First-principles data

cubic AlNi [Pm-3m], Ca dissolved, element-rich limits at μ_i = μ_i(pure element) or where a vacancy formation energy reaches zero, other compounds neglected by r2SCAN meta-GGA (remark: this method missed its lab check) -> equilibrium activation energy of diffusion by Al vacancies, from its most stable site (Ni-rich) 2.70 eV, equilibrium activation energy of diffusion by Al vacancies, from its most stable site (Al-rich) 3.75 eV
cubic AlSc [Pm-3m], Ir dissolved, element-rich limits at μ_i = μ_i(pure element) or where a vacancy formation energy reaches zero, other compounds neglected by optB86b-vdW on r2SCAN geometries (remark: the same calculation in r2SCAN missed its lab check; this route is in doubt) -> equilibrium activation energy of diffusion by Al vacancies, from its most stable site (Sc-rich) 2.82 eV, equilibrium activation energy of diffusion by Al vacancies, from its most stable site (Al-rich) 3.77 eV
cubic Al2Au [Fm-3m], Ag dissolved, element-rich limits at μ_i = μ_i(pure element) or where a vacancy formation energy reaches zero, other compounds neglected by r2SCAN meta-GGA (remark: this method missed its lab check) -> equilibrium activation energy of diffusion by Al vacancies, from its most stable site (Au-rich) 2.12 eV, equilibrium activation energy of diffusion by Al vacancies, from its most stable site (Al-rich) 4.00 eV
tetragonal Al3Nb [I4/mmm], Be dissolved, element-rich limits at μ_i = μ_i(pure element) or where a vacancy formation energy reaches zero, other compounds neglected by PBEsol on r2SCAN geometries (remark: the same calculation in r2SCAN missed its lab check) -> equilibrium activation energy of diffusion by Al vacancies, from its most stable site (Nb-rich) 3.01 eV, equilibrium activation energy of diffusion by Al vacancies, from its most stable site (Al-rich) 3.58 eV
cubic AlOs [Pm-3m], W dissolved, element-rich limits at μ_i = μ_i(pure element) or where a vacancy formation energy reaches zero, other compounds neglected by RPBE on r2SCAN geometries (remark: the same calculation in r2SCAN missed its lab check) -> equilibrium activation energy of diffusion by Al vacancies, from its most stable site (Os-rich) 7.15 eV, equilibrium activation energy of diffusion by Al vacancies, from its most stable site (Al-rich) 7.88 eV
cubic AlRh [Pm-3m], Ag dissolved, element-rich limits at μ_i = μ_i(pure element) or where a vacancy formation energy reaches zero, other compounds neglected by PBEsol on r2SCAN geometries (remark: the same calculation in r2SCAN missed its lab check) -> equilibrium activation energy of diffusion by Al vacancies, from its most stable site (Rh-rich) 2.77 eV, equilibrium activation energy of diffusion by Al vacancies, from its most stable site (Al-rich) 5.99 eV